* SbNTe (P21/c), +1% biaxial strain in the (001) plane: HSE06+D3(BJ) mean in-plane stress σ∥ (positive = tensile) 0.096 GPa
* Ni4N (Pm-3m), biaxially strained by +2.4% in the (001) plane, cell otherwise fixed: HSE06 mean in-plane stress σ∥ (positive = tensile) 8.224 GPa
* MgAlIn2 (I-4m2), (001) in-plane biaxial strain of +3%: HSE06 mean in-plane stress σ∥ (positive = tensile) 2.655 GPa
* BaSiF6 (Fm-3m), biaxially strained by +4.5% in the (001) plane, cell otherwise fixed: r2SCAN mean in-plane stress σ∥ (positive = tensile) 3.965 GPa
* GaBNSb (P3m1), (0001) in-plane biaxial strain of +3.6%: PBEsol mean in-plane stress σ∥ (positive = tensile) 8.292 GPa, average band velocity magnitude at EF 3.815 10⁵ m/s
* Sn2Si3C3 (Pm), biaxially strained by +1% in the (100) plane, cell otherwise fixed: PET-MAD-S 1.6 (machine-learned potential) (remark: doubtful: a control may not isolate what it is meant to, or may not be quite as described) mean in-plane stress σ∥ (positive = tensile) 1.517 GPa
* Ba3Lu4O9 (R3), biaxially strained by +2.4% in the (10-10) plane, cell otherwise fixed: PBEsol mean in-plane stress σ∥ (positive = tensile) 5.951 GPa
* Bi2O2S (P-3m1), (0001) in-plane biaxial strain of +1%: SOGGA11 mean in-plane stress σ∥ (positive = tensile) 1.271 GPa
* WO3 (P-421m), (100) in-plane biaxial strain of -2.25%: HSE06 (remark: doubtful: two programs disagree under PBEsol) mean in-plane stress σ∥ (positive = tensile) -2.961 GPa
* KHI2 (I4/mcm), (001) in-plane biaxial strain of +1.5%: vdW-DF3-opt1 mean in-plane stress σ∥ (positive = tensile) 0.486 GPa
* Cd2Zn3S3Se2 (Imm2), biaxially strained by +3% in the (010) plane, cell otherwise fixed: r2SCAN mean in-plane stress σ∥ (positive = tensile) 4.028 GPa
* RbKCaSnO4 (P2/m), (001) in-plane biaxial strain of +3%: r2SCAN mean in-plane stress σ∥ (positive = tensile) 5.573 GPa
* GaB2P3 (P3m1), (0001) in-plane biaxial strain of -1.6%: PBEsol (remark: doubtful: the k-mesh, or the interpolation on it, may be too coarse) mean in-plane stress σ∥ (positive = tensile) -3.989 GPa
* WSe3 (Pm-3m), (001) in-plane biaxial strain of +1.6%: PBEsol mean in-plane stress σ∥ (positive = tensile) 2.591 GPa
* Sb2S2Se (R-3m), (0001) in-plane biaxial strain of -2.25%: optB86b-vdW mean in-plane stress σ∥ (positive = tensile) -2.346 GPa
* SrV2O6 (C2/m), biaxially strained by +2.4% in the (010) plane, cell otherwise fixed: PBEsol (remark: doubtful: two programs disagree under PBEsol) mean in-plane stress σ∥ (positive = tensile) 1.823 GPa
* rhombohedral BaBiO3, biaxially strained by +2.25% in the (11-20) plane, cell otherwise fixed: r2SCAN+rVV10 mean in-plane stress σ∥ (positive = tensile) 5.296 GPa
* TiAg3 (P63/mmc), (0001) in-plane biaxial strain of -1%: r2SCAN-L (remark: doubtful) mean in-plane stress σ∥ (positive = tensile) -2.091 GPa
* TiGeO4 (I-4m2), biaxially strained by -3.6% in the (110) plane, cell otherwise fixed: PBEsol mean in-plane stress σ∥ (positive = tensile) -17.30 GPa
* AgCu8 (I4/mmm), +2.4% biaxial strain in the (001) plane: r2SCAN mean in-plane stress σ∥ (positive = tensile) 1.735 GPa
* Sn6STe5 (P-3m1), -4.5% biaxial strain in the (10-10) plane: HSE06 mean in-plane stress σ∥ (positive = tensile) -3.549 GPa
* SnMo2S5Se (Cm), biaxially strained by -3% in the (001) plane, cell otherwise fixed: rVV10 mean in-plane stress σ∥ (positive = tensile) -4.110 GPa
* TaNbMo8 (Cmmm), +2% biaxial strain in the (001) plane: r2SCAN+SOC mean in-plane stress σ∥ (positive = tensile) 7.091 GPa
* Nb2W5 (R-3m), +1% biaxial strain in the (0001) plane, other dimensions held: HSE06 (remark: doubtful: differences from other cells or methods may come from unequal k-meshes, smearings or other settings) mean in-plane stress σ∥ (positive = tensile) 5.959 GPa
* PbO (Pnma), biaxially strained by -3% in the (100) plane, cell otherwise fixed: r2SCAN+rVV10 (remark: doubtful) mean in-plane stress σ∥ (positive = tensile) -3.136 GPa
* AgAuSn8 (C222), (100) in-plane biaxial strain of +2%: optB88-vdW mean in-plane stress σ∥ (positive = tensile) 1.522 GPa
* full-Heusler Fe2GaV, (001) in-plane biaxial strain of -1.5%: r2SCAN mean in-plane stress σ∥ (positive = tensile) -7.226 GPa
* InGa3As2Sb2 (R3m), biaxially strained by +3% in the (11-20) plane, cell otherwise fixed: r2SCAN0+SOC mean in-plane stress σ∥ (positive = tensile) 4.201 GPa
* WAlO4 (C2/m), biaxially strained by +2% in the (001) plane, cell otherwise fixed: PBEsol mean in-plane stress σ∥ (positive = tensile) 10.91 GPa
* Si5C3Ge2 (I-4m2), biaxially strained by +1.6% in the (001) plane, cell otherwise fixed: HISS mean in-plane stress σ∥ (positive = tensile) 5.788 GPa
* Zn2OS (I-42d), biaxially strained by -3.6% in the (100) plane, cell otherwise fixed: PBEsol mean in-plane stress σ∥ (positive = tensile) -9.738 GPa
* NiAs-type SnCu (P63/mmc), (10-10) in-plane biaxial strain of -2.4%: HSE03 mean in-plane stress σ∥ (positive = tensile) -3.115 GPa